DFT results

| crystal | system | theory | remark | result |
|---|---|---|---|---|
| free-standing HfO2 slab (parent phase: monoclinic P21/c, orientation: (111), cation layers: 5) | with 4 × (O replaced by 2 F) on each face per 49 Å² cell | r2SCAN+rVV10 | not checked against measurements; the k-mesh can miss a band edge | electron affinity (from the bulk band edge, mean of both faces) 5.41 eV |
| a free-standing (101) film of 3 cation layers cut from tetragonal (P42/nmc) Hf0.5Zr0.5O2 | indexed on a 3.6 × 3.6 × 5.2 Å cell, Hf and Zr in alternate planes, bare | HSE06 on r2SCAN+rVV10 geometries | not checked against measurements; it may have no barrier to the lower form; only metastable; the k-mesh can miss a band edge | electron affinity (from the bulk band edge, face with the higher vacuum level) 2.39 eV; electron affinity (from the bulk band edge, face with the lower vacuum level) 2.36 eV |
| self-supporting (001)-cut sheet of tetragonal anatase (I41/amd) TiO2 made up of 6 layers of cations | at +2% biaxial strain, bare | HSE06 on r2SCAN+rVV10 geometries | not checked against measurements; the k-mesh can miss a band edge | electron affinity (from the bulk band edge, mean of both faces) 4.29 eV |
| freestanding (201)-oriented antipolar Pbca ZrO2 thin film with a thickness of 8 cation layers | indexed on a 10.1 × 5.3 × 5.1 Å cell, with 3 H2O taken up on each face per 75 Å² cell | r2SCAN+rVV10 | not checked against measurements; sensitive to the arrangement of H; the k-mesh can miss a band edge | electron affinity (from the bulk band edge, mean of both faces) 2.44 eV |
| freestanding MgO thin film with (100) surfaces and 8 cation layers derived from the Fm-3m rocksalt structure | 2×2 cell, with 1 × (O replaced by 2 F) on each face per 35 Å² cell | one-shot HSE06 on r2SCAN+rVV10 orbitals and geometries | not checked against measurements; the k-mesh can miss a band edge | electron affinity (from the bulk band edge, mean of both faces) 1.21 eV |
| c-CeO2(110) (fluorite, Fm-3m, free-standing slab, 8 cation layers) | with 6 H2O taken up on each face per 42 Å² cell | one-shot HSE06 on r2SCAN+rVV10 orbitals and geometries | not checked against measurements; some molecules are loosely bound and turn easily; sensitive to the arrangement of H; one-shot gaps come out too wide in this compound; the k-mesh can miss a band edge | electron affinity (mean of both faces) 3.11 eV; calculated band gap (counting any surface states) 4.53 eV |